Calculated properties

Q: What does B2GP-PLYP-D3(BJ)//ωB97X-D3(BJ) give for the gas-phase electron-impact dissociative ionization Rh(CO)(NH3) + e⁻ → CO⁺ + Rh(NH3) + 2e⁻ (remark: not checked against measurements)?
A: The thermodynamic threshold energy at 0 K is 16.92 eV.

Q: What does CCSD(T)//ωB97X-D3(BJ) give for the gas-phase dissociative electron attachment e⁻ + SnS → Sn⁻ + S (remark: not checked against measurements)?
A: The thermodynamic threshold energy at 0 K is 3.58 eV.

Task: estimate the ωB97M-V//ωB97X-D3(BJ) result for the gas-phase dissociative electron attachment e⁻ + HfCl3(NEtMe) → HfCl3 + NEtMe⁻ (remark: not checked against measurements).
Answer: thermodynamic threshold energy at 0 K 3.65 eV

Task: estimate the PBE0-D3(BJ)//ωB97X-D3(BJ) result for the gas-phase ion-pair formation e⁻ + P(NMe2)2 → P(NMe2)⁺ + NMe2⁻ + e⁻ (remark: not checked against measurements).
Answer: thermodynamic threshold energy at 0 K 9.21 eV

Task: estimate the ωB97M-V//ωB97X-D3(BJ) result for the gas-phase dissociative electron attachment e⁻ + ZnEtCl → ZnCl⁻ + C2H5 (remark: not checked against measurements).
Answer: thermodynamic threshold energy at 0 K 0.80 eV

Q: What does r2SCAN-D4//ωB97X-D3(BJ) give for dissociative electron attachment to gas-phase WOBr2 yielding O⁻ and WBr2 (remark: not checked against measurements; a ground state's spin is unsure)?
A: The thermodynamic threshold energy at 0 K is 6.34 eV.

Q: What does r2SCAN-D4//ωB97X-D3(BJ) give for the gas-phase ion-pair formation e⁻ + HfCl4(NHMe2) → HfCl4⁻ + HNMe2⁺ + e⁻ (remark: not checked against measurements)?
A: The thermodynamic threshold energy at 0 K is 7.89 eV.

Task: estimate the PBE0-D3(BJ)//ωB97X-D3(BJ) result for dissociative attachment (e + Cu(OH) → OH⁻ + Cu, gas phase) (remark: not checked against measurements).
Answer: thermodynamic threshold energy at 0 K 1.34 eV

Q: What does r2SCAN-D4//ωB97X-D3(BJ) give for the gas-phase dissociative electron attachment e⁻ + POBr2 → PBr2⁻ + O (remark: not checked against measurements)?
A: The thermodynamic threshold energy at 0 K is 3.40 eV.

Q: What does r2SCAN-D4//ωB97X-D3(BJ) give for the gas-phase dissociative electron attachment e⁻ + AlCl2(OEt) → AlCl(OEt)⁻ + Cl (remark: not checked against measurements)?
A: The thermodynamic threshold energy at 0 K is 3.20 eV.

Task: estimate the PBE0-D3(BJ)//ωB97X-D3(BJ) result for the electron-induced dipolar dissociation of gaseous SnClI into Cl⁻ and SnI⁺ (remark: not checked against measurements).
Answer: thermodynamic threshold energy at 0 K 7.31 eV

Q: What does r2SCAN-D4//ωB97X-D3(BJ) give for dissociative ionization of gaseous HNiPr2 to CH3CHNHCH(CH3)2⁺ + CH3 + 2e⁻ by electron impact (parent molecule: diisopropylamine)?
A: The thermodynamic threshold energy at 0 K is 8.26 eV.

Task: estimate the CCSD(T)//ωB97X-D3(BJ) result for the electron-induced dipolar dissociation of gaseous SiF2Br into Br⁻ and SiF2⁺ (remark: not checked against measurements).
Answer: thermodynamic threshold energy at 0 K 9.36 eV

Task: estimate the B2GP-PLYP-D3(BJ)//ωB97X-D3(BJ) result for the gas-phase EI fragmentation SOBr2 + e⁻ → [SOBr]⁺ + Br + 2e⁻ (remark: not checked against measurements).
Answer: thermodynamic threshold energy at 0 K 10.91 eV

Task: estimate the ωB97M-V//ωB97X-D3(BJ) result for the gas-phase dissociative electron attachment e⁻ + MoOCl(NMe2) → MoO(NMe2) + Cl⁻ (remark: not checked against measurements; a ground state's spin is unsure).
Answer: thermodynamic threshold energy at 0 K 0.89 eV

Q: What does B2GP-PLYP-D3(BJ)//ωB97X-D3(BJ) give for the gas-phase dissociative ionization e⁻ + ReO3(OMe) → ReO2(OMe)⁺ + O + 2 e⁻ (remark: not checked against measurements)?
A: The thermodynamic threshold energy at 0 K is 14.96 eV.

Q: What does CCSD(T)//ωB97X-D3(BJ) give for the gas-phase dissociative ionization e⁻ + CF2BrI → CF2I + Br⁺ + 2 e⁻?
A: The thermodynamic threshold energy at 0 K is 14.34 eV.

Q: What does ωB97M-V//ωB97X-D3(BJ) give for the gas-phase EI fragmentation GeBrI2 + e⁻ → [GeBrI]⁺ + I + 2e⁻ (remark: not checked against measurements)?
A: The thermodynamic threshold energy at 0 K is 10.13 eV.

Task: estimate the ωB97M-V//ωB97X-D3(BJ) result for dissociative electron attachment to gas-phase RuOBr yielding RuO⁻ + Br (remark: not checked against measurements; a ground state's spin is unsure).
Answer: thermodynamic threshold energy at 0 K 1.74 eV

Q: What does B2GP-PLYP-D3(BJ)//ωB97X-D3(BJ) give for dissociative electron attachment to gas-phase SnF(NH2) yielding Sn(NH2)⁻ + F (remark: not checked against measurements)?
A: The thermodynamic threshold energy at 0 K is 4.70 eV.

Q: What does B2GP-PLYP-D3(BJ)//ωB97X-D3(BJ) give for the gas-phase dissociative ionization e⁻ + Ti(NH2)(NMe2)2 → Ti(NH2)(NMe2)⁺ + NMe2 + 2 e⁻ (remark: not checked against measurements)?
A: The thermodynamic threshold energy at 0 K is 9.62 eV.

Q: What does CCSD(T)//ωB97X-D3(BJ) give for the appearance of H⁺ from gaseous SnH2(OH)2 under electron impact (co-products: SnH(OH)2 + 2 e⁻) (remark: not checked against measurements)?
A: The thermodynamic threshold energy at 0 K is 16.73 eV.

Task: estimate the B2GP-PLYP-D3(BJ)//ωB97X-D3(BJ) result for the gas-phase dissociative ionization e⁻ + Fe(CO)4(NCMe) → Fe(CO)3(NCMe) + CO⁺ + 2 e⁻ (NCMe: acetonitrile) (remark: not checked against measurements; the double hybrid and the other functionals disagree; spin-contaminated).
Answer: thermodynamic threshold energy at 0 K 17.19 eV

Q: What does ωB97M-V//ωB97X-D3(BJ) give for the gas-phase dissociative ionization e⁻ + PCl2(OtBu) → PCl2 + OtBu⁺ (rearranged) + 2 e⁻ (remark: not checked against measurements)?
A: The thermodynamic threshold energy at 0 K is 9.55 eV.

Q: What does PBE0-D3(BJ)//ωB97X-D3(BJ) give for the gas-phase dissociative ionization e⁻ + SnCl3(OH) → SnCl3 + OH⁺ + 2 e⁻ (remark: not checked against measurements)?
A: The thermodynamic threshold energy at 0 K is 16.39 eV.

Task: estimate the ωB97M-V//ωB97X-D3(BJ) result for the gas-phase ion-pair formation e⁻ + GeCl2(OEt) → GeCl2⁻ + OEt⁺ (rearranged) + e⁻ (remark: not checked against measurements).
Answer: thermodynamic threshold energy at 0 K 6.44 eV

Task: estimate the ωB97M-V//ωB97X-D3(BJ) result for the gas-phase dissociative electron attachment e⁻ + Cu(NH2)(acac) → Cu(NH2)⁻ + acac (acac: acetylacetonato) (remark: not checked against measurements).
Answer: thermodynamic threshold energy at 0 K 2.56 eV

Q: What does B2GP-PLYP-D3(BJ)//ωB97X-D3(BJ) give for the gas-phase ion-pair formation e⁻ + Ir(allyl)(CO)2 → Ir(allyl)(CO)⁻ + CO⁺ + e⁻ (remark: not checked against measurements)?
A: The thermodynamic threshold energy at 0 K is 15.39 eV.

Q: What does r2SCAN-D4//ωB97X-D3(BJ) give for the gas-phase dissociative electron attachment e⁻ + SbO(OH) → Sb(OH)⁻ + O (remark: not checked against measurements)?
A: The thermodynamic threshold energy at 0 K is 3.82 eV.

Q: What does r2SCAN-D4//ωB97X-D3(BJ) give for the gas-phase dissociative electron attachment e⁻ + BCl(NEt2) → BCl + NEt2⁻ (remark: not checked against measurements)?
A: The thermodynamic threshold energy at 0 K is 3.21 eV.

Q: What does PBE0-D3(BJ)//ωB97X-D3(BJ) give for the gas-phase dissociative ionization e⁻ + SiH(NsBu2) → Si(NsBu2)⁺ + H + 2 e⁻ (remark: not checked against measurements)?
A: The thermodynamic threshold energy at 0 K is 8.88 eV.

Q: What does r2SCAN-D4//ωB97X-D3(BJ) give for the gas-phase EI fragmentation AgCl(C2H4) + e⁻ → [Ag(C2H4)]⁺ + Cl + 2e⁻ (remark: not checked against measurements)?
A: The thermodynamic threshold energy at 0 K is 10.51 eV.